DFT results

formula	symmetry	theory	theoretical band gap (including any spin-orbit correction) minus the self-trapped hole level depth [eV]
N₃SeS₄Cl₅	#14	derived from HSE06, and from the study of self-trapping (r2SCAN+rVV10, with the carrier's self-interaction removed), with any spin-orbit correction	1.42
ScB₃O₆	#5	derived from HSE06, and from the study of self-trapping (r2SCAN, with the carrier's self-interaction removed), with any spin-orbit correction	3.74
CaBi2O4	C2/c	derived from HSE06, and from the study of self-trapping (r2SCAN, with the carrier's self-interaction removed), with any spin-orbit correction	2.13
PbCsPS₄	#62	derived from HSE06, and from the study of self-trapping (r2SCAN, with the carrier's self-interaction removed), with any spin-orbit correction	1.58
Na2Zn2O3	P43212	derived from HSE06, and from the study of self-trapping (r2SCAN, with the carrier's self-interaction removed), with any spin-orbit correction	2.31
MgN₂O₆	#205	derived from HSE06, and from the study of self-trapping (r2SCAN, with the carrier's self-interaction removed), with any spin-orbit correction	3.95
NASICON-type AgTi₂P₃O₁₂	-	derived from HSE06, and from the study of self-trapping (r2SCAN, with the carrier's self-interaction removed), with any spin-orbit correction	1.81
Mg₃NF₃	#221	derived from HSE06, and from the study of self-trapping (r2SCAN, with the carrier's self-interaction removed), with any spin-orbit correction	2.74
Ca₂SrF₆	#139	derived from HSE06, and from the study of self-trapping (r2SCAN+rVV10, with the carrier's self-interaction removed), with any spin-orbit correction	4.73
Ba2CuO2I	P21/m	derived from HSE06, and from the study of self-trapping (r2SCAN, with the carrier's self-interaction removed), with any spin-orbit correction	2.75
ZnSr₂S₃	#62	derived from HSE06, and from the study of self-trapping (r2SCAN, with the carrier's self-interaction removed), with any spin-orbit correction	2.80
BaZrAs₂O₈	#12	derived from HSE06, and from the study of self-trapping (r2SCAN, with the carrier's self-interaction removed), with any spin-orbit correction	2.94